Simulation summary

crystal & symmetry & method & result \\
\hline
K3CeAc3O8 & R-3m & HSE06 & computed smallest direct band-gap energy E_g,dir 4.33 eV; computed band gap with SOC 3.90 eV; computed direct gap E_g,dir with spin-orbit coupling included 3.94 eV \\
CaC8O4F4·4H2O & #11 & HSE06 & computed smallest direct band-gap energy E_g,dir 4.63 eV; computed band gap with SOC 4.56 eV \\
Bi4MnS7 & #12 & HSE06 & computed smallest direct band-gap energy E_g,dir 1.74 eV \\
CaZnPF & #129 & r2SCAN & computed smallest direct band-gap energy E_g,dir 1.56 eV \\
Cu3Mn3Te2O16 & #8 & HSE06 & computed smallest direct band-gap energy E_g,dir 0.44 eV \\
Li2NpF8 & #139 & HSE06 & computed smallest direct band-gap energy E_g,dir 3.15 eV \\
RbLi2YCl6 & #148 & HSE06 & computed smallest direct band-gap energy E_g,dir 6.85 eV; computed band gap with SOC 6.64 eV \\
Ba3CaRu2O9 & #164 & HSE06 & computed smallest direct band-gap energy E_g,dir 2.63 eV \\
Ba6Y2Co4O15 & #13 & HSE06 & computed smallest direct band-gap energy E_g,dir 3.21 eV \\
C12H12BrNO5 & #4 & HSE06 & computed smallest direct band-gap energy E_g,dir 3.21 eV; computed band gap with SOC 3.20 eV \\
Pb2PuCl8 & #12 & HSE06 & computed smallest direct band-gap energy E_g,dir 2.26 eV \\
C7H14Cl2N6OS2 & #2 & HSE06 & computed smallest direct band-gap energy E_g,dir 3.99 eV; computed band gap with SOC 3.97 eV \\